| crystal | space group | case | theory | remark | result |
|---|---|---|---|---|---|
| C20H16F8I4O4 | P-1, No. 2 | - | r2SCAN+rVV10 | - | mean electron effective mass 4.70 electron masses |
| C12H13ClN2O3 | P21, No. 4 | - | r2SCAN+rVV10 | - | field gradient Vzz (Cl) 39.9 ×10²¹ V/m²; field gradient's asymmetry (Cl) 0.08; quadrupole coupling size (Cl) 78.9 MHz; highest NQR line (Cl) 39.5 MHz |
| Y2ScMgO | P4/mmm, No. 123 | - | r²SCAN | - | wavelength (dip in reflectance) 410 nm; reflectance (dip in reflectance) 43 % |
| CaYNi4P4 | P4/mmm, No. 123 | - | r²SCAN | - | bulk modulus 140 GPa |
| Ca2MnAl2Si3O13 | P21/m, No. 11 | - | HSE06 | - | sizes of the largest moments within atomic spheres (Mn) 2.60 μB |
| Sc3Rh2PtGa3 | P-62m, No. 189 | - | r²SCAN | elastically unstable | elastic constant (C11) 147 GPa; elastic constant (C12) 154 GPa; elastic constant (C13) 123 GPa; elastic constant (C33) 129 GPa; elastic constant (C44) 53.8 GPa |
| Ag2InAsSe4 | P1, No. 1 | - | r2SCAN+rVV10 | - | electron mass (at 9° from c) 0.33 m_e; electron mass (at 12° from the normal to the bc plane) 0.39 m_e; electron mass (at 18° from the normal to the ac plane) 0.46 m_e |
| CsIn3O5 | Pnma | - | HSE06 | - | theoretical band gap 3.1 eV |
| hexagonal zinc indium sulfide | P63mc, No. 186 | - | r2SCAN+rVV10 | - | field gradient Vzz (Zn) 8.50 ×10²¹ V/m²; field gradient's asymmetry (Zn) 0.00; quadrupole coupling size (Zn) 25.1 MHz; highest NQR line (Zn) 7.53 MHz |
| PbMoO3(SeO3) | P-1, No. 2 | - | r²SCAN | - | hole mass (at 11° from [101]) 1.7 m_e; hole mass (at 3° from b) 2.4 m_e; hole mass (at 25° from a) 15 m_e |
| cesium selenocyanate (CsSeCN) | Pnma, No. 62 | - | r2SCAN+rVV10 shifted to the HSE06 gap | - | refractive index at long wavelengths 1.82; electronic permittivity 3.32; refractive index at 589 nm 1.87; birefringence at long wavelengths 0.275; birefringence at 589 nm 0.311; Abbe number 24 |
| BaNi4Bi12 | Im-3, No. 204 | - | r2SCAN+rVV10 | - | mean Bader charge (Ba) 1.19 e; mean Bader charge (Ni) -0.26 e; mean Bader charge (Bi) -0.01 e |
| TlGaI4 | P21/c, No. 14 | - | r2SCAN+rVV10 | - | distance to the next valence band 0.00 eV |
| Tl2MgSnS4 | I-42m | - | r2SCAN+rVV10 | - | mean Bader basin volume (Tl) 26.6 Å³; mean Bader basin volume (Mg) 6.5 Å³; mean Bader basin volume (Sn) 17.5 Å³; mean Bader basin volume (S) 30.5 Å³ |
| Hf4Co2IrCu | R-3m, No. 166 | - | r²SCAN | - | theoretical band gap 0.0 eV |
| PbHfBr6 | C2/m | - | r2SCAN+rVV10 shifted to the HSE06 gap | - | refractive index at 589 nm (along b) 2.11; refractive index at 589 nm (at 20° from c) 2.26; refractive index at 589 nm (at 37° from a) 2.32 |
| Y2Co2AlSn3 | Cm, No. 8 | - | r²SCAN | - | mean Bader charge (Y) 1.59 e; mean Bader charge (Co) -1.28 e; mean Bader charge (Al) 0.97 e; mean Bader charge (Sn) -0.53 e |
| EuNpO4 | C2/c, No. 15 | - | r2SCAN+U | - | electrons per atom (filled shells, Np 5f) 3.6; band centre from the valence band top (filled shells, Np 5f) -1.50 eV; electrons per atom (filled shells, O 2p) 4.6; band centre from the valence band top (filled shells, O 2p) -2.91 eV |
| Nb6Mo5Pt | Immm, No. 71 | - | r²SCAN | - | formation energy -0.2 eV per atom |
| Sc3Pd3Al2 | P63/mcm, No. 193 | - | r²SCAN | - | electrons per atom (filled shells, Sc 3d) 1.8; band centre from the Fermi level (filled shells, Sc 3d) -1.88 eV; electrons per atom (filled shells, Pd 4d) 9.3; band centre from the Fermi level (filled shells, Pd 4d) -3.89 eV; electrons per atom (filled shells, Al 3p) 2.5; band centre from the Fermi level (filled shells, Al 3p) -3.36 eV |
| C12H6Br2Cu2FeN8 | C2/c, No. 15 | 57Fe Mössbauer parameters | r2SCAN+rVV10 | - | isomer shift against α-iron (Fe) 0.24 mm/s; quadrupole splitting (Fe) -0.58 mm/s; field gradient Vzz (Fe) -3.19 ×10²¹ V/m²; field gradient's asymmetry (Fe) 0.74 |
| Sc2ZrAs | Cmcm, No. 63 | - | r²SCAN | - | quadrupole coupling size (As) 27.5 MHz; highest NQR line (As) 13.8 MHz |
| PdPtCuSb | F-43m, No. 216 | - | r²SCAN | - | unscreened plasma energy of free electrons 6.35 eV; lowest plasmon 12.41 eV; sunlight absorbed by an opaque piece 36 %; daylight through a 10 nm film 29 %; mean interband ε2 from 800 to 2500 nm 31 |
| Ag2NiPdF6 | P-1, No. 2 | - | HSE06 | - | theoretical least direct gap 2.99 eV |